Calculated properties

Crystal; Space group; Functional; Result
La₂AgZn₃; P6̄m2, #187; r²SCAN; "DOS within ~0.2 eV of EF 0.964 states/eV per atom; intraband plasma frequency ωp (isotropic average) 3.767 eV; in-plane Drude plasma frequency 3.616 eV; product of resistivity and electron mean free path, averaged over directions 15.39 10⁻¹⁶ Ω m²; basal-plane resistivity scaling figure of merit (ρ0λ) 16.91 10⁻¹⁶ Ω m²"
Y₂NaAgS₄; Pm, #6; r²SCAN; atomic volume 24 Å^3/atom
InAl₄P₅; I4̄, #82; r²SCAN; atomic volume 21 Å^3/atom
Ca₃Ga₂As₄; C2/c, #15; r2SCAN+SOC; me* 0.36 m_e
CrAu₅; Cmmm, #65; HSEsol; "DOS within ~0.4 eV of EF 0.211 states/eV per atom; maximum site-projected spin moment 4.072 μB"
SrClBr; P2₁/m, #11; r²SCAN; atomic volume 33 Å^3/atom
BaCaAg₄Sn₄; Cmmm, #65; r²SCAN; "DOS within ~0.4 eV of EF 0.349 states/eV per atom; ω_max(Γ) of the simulation cell 179.4 1/cm; BaAg₂Sn₂–CaAg₂Sn₂ mixing energy (I4/mmm endmembers as reference) 11.95 meV/atom"
LaSc2O4I; P4/mmm; HSE; formation energy -3.2 eV/atom